DFT results

compound  system  theory  remark  result
α-quartz SiO2(0001) with 9.7 F per nm²  etch step (*O)2SiF2 + CH3F(g) → (*O)SiF3 + *OCH3 (CH3F breaking the Si-O back bond), 1.44 nm² cell  r2SCAN+rVV10  one edge is a state of the slab's back  highest occupied level of the slab relative to the vacuum level before reaction -9.36 eV; LUMO level of the slab before the etch step (E_vac = 0) -2.79 eV
Ge(111), with one H on each top Ge atom  etch step (*Ge)GeH3 + H(g) → *Ge• + GeH4(g) (H• breaking the last Ge-Ge back bond; once the site has reacted with 2 H2), 1.25 nm² cell  r2SCAN+rVV10  its k-points omit Γ, so the gap may be too wide  highest occupied level of the slab relative to the vacuum level before reaction -4.74 eV; LUMO level of the slab before the etch step (E_vac = 0) -3.20 eV
originally adsorbate-free Si(100) with buckled dimer rows in p(2×2) order, with 5.1 H nm⁻² added by adsorption  1.18 nm² surface cell  HSE06//r2SCAN+rVV10  r2SCAN+rVV10 missed its lab check on level shifts  slab VBM vs. vacuum -5.34 eV; lowest empty electronic level of the slab, measured from vacuum -3.94 eV
clean β-Si₃N₄(10-10) surface  etch step CHF3(g) → CHF2 (on 1 N) + F (on 1 Si), with the surface's N-Si parted (CHF3 breaking its C-F bond), 1.32 nm² surface cell  r2SCAN+rVV10  -  highest occupied level of the slab relative to the vacuum level before reaction -5.13 eV; LUMO level of the slab before the etch step (E_vac = 0) -3.27 eV; change Δp in the outward component of the cell's electric dipole moment from the starting surface to the final state with products adsorbed -0.05 e Å
adsorbate-free AlN(10-10)  etch step HBr(g) → Br (on 1 Al) + H (on 1 N) (HBr splitting its H-Br bond, starting over Al and N), 0.93 nm² surface cell  r2SCAN+rVV10  -  highest occupied level of the slab relative to the vacuum level before reaction -5.85 eV; LUMO level of the slab before the etch step (E_vac = 0) -2.73 eV; change Δp in the outward component of the cell's electric dipole moment from the starting surface to the final state with products adsorbed -0.30 e Å
a-HfO₂ with an OH site density of 6.7 sites/nm²  inhibitor layer of 1-hexyne (bound by BuCCH + OH* → C6H9* + H2O), 0.8 molecules per nm² in a 1.19 nm² surface cell  r2SCAN+rVV10  one patch of a glass that a learned potential made  HOMO level of the slab relative to vacuum -5.82 eV; energy of the slab's lowest empty electronic level with the vacuum level at zero -1.52 eV